Calculated properties

| Formula | System | Method | Remark | Result |
|---|---|---|---|---|
| α-quartz SiO2(0001) with 9.7 geminal silanols per nm² | O atom (bonded to O and Si of the surface) of reacted atomic O (turned into HO2 (with OH from the slab, on Si)), coverage 0.70 per nm² | r2SCAN ΔSCF on r2SCAN+rVV10 geometries | not checked against measurements; other products may be lower | initial-state contribution to the O 1s core-level shift relative to O bonded to 2 H in gas-phase H2O 1.90 eV |
| OH-terminated m-HfO2(-111) (terminal OH: 2.3 nm⁻², bridging OH: 2.3 nm⁻²) | O atom (bonded to H and O, and to Hf of the surface; donating an H bond to O) of intact adsorbed H2O2, areal coverage of 0.76 per square nanometer | r2SCAN ΔSCF on r2SCAN+rVV10 geometries | its lab check passed, but had no case like this | ΔBE_initial(O 1s) vs. substrate peak 2.25 eV |
| surface-hydroxylated (0001) α-Al2O3 (areal density of bridging OH = 15.3 nm⁻²) | O atom (in C2H6AlO3; bonded to 2 O) of the adsorbed product of the step O-AlMe2* + O3 → O-AlMe(CH2-OOOH)* (earlier: AlMe3 monomer binds at O-H and loses Me as CH4), areal coverage of 0.73 per square nanometer | r2SCAN ΔSCF on r2SCAN+rVV10 geometries | not checked against measurements; the product may have lower forms | initial-state part of the O 1s shift (relative to O bonded to 2 O in gaseous O3) -6.13 eV |
| F/Si(100)-(2×1) (1 ML, one F per dimer atom) | O atom (bonded to Mo, and to Si of the surface) of intact adsorbed MoO2Cl2, areal coverage of 0.85 per square nanometer | r2SCAN ΔSCF on r2SCAN+rVV10 geometries | not checked against measurements; a bond of the surface opens | O 1s initial-state shift vs. Mo-bound O in MoO2Cl2(g) 0.29 eV |
| adsorbate-free hexagonal La2O3(0001) | surface O atom (bonded to 4 La; 0.7 Å below the adsorbate-free surface's top heavy atom) beside reacted MeOH (split into CH3O (on La) and H (on La and O)), areal coverage of 0.83 per square nanometer | r2SCAN ΔSCF on r2SCAN+rVV10 geometries | its lab check passed, but had no case like this; the substrate's O line converged slowly; other products may be lower | ΔBE_initial(O 1s) vs. substrate peak -0.18 eV |
| clean amorphous InGaZnO4 | surface O atom (bonded to Ga, and to Mo of the adsorbate; 0.3 Å above the adsorbate-free surface's top heavy atom) beside reacted MoO2Cl2 (split into ClMoO2 (on Ga and O) and Cl (on Zn)), areal coverage of 0.86 per square nanometer | r2SCAN ΔSCF on r2SCAN+rVV10 geometries | its lab check passed, but had no case like this; one small patch, and a learned potential made the glass; other products may be lower | ΔBE_initial(O 1s) vs. substrate peak 1.88 eV |
| SiO2 on Si(110) | O atom (bonded to 2 Si at 1.62 Å with an angle of 149°; 1.6 Å from the defect's centre; 1.8 Å into the amorphous SiO2 from the interface) at a Si dangling bond (backed by two O and one Si) (charge 0; spin moment 1 μB; 1.4 Å into the amorphous SiO2 from the interface) in a stack | PBEsol ΔSCF on HSE06 geometries | atoms' shifts narrowly missed their lab check; one small model of the interface | initial-state (IS) core-level shift ΔE_IS of O 1s, with the mean binding energy inside the defect-free amorphous SiO2 taken as zero 0.10 eV; core-hole relaxation contribution to the O 1s chemical shift vs. the defect-free a-SiO2 interior average -0.90 eV |